| compound | space group | functional | V/N [Å^3/atom] |
|---|---|---|---|
| NiO10P2Ti2 | P21/c | PBE+U | 11.9 |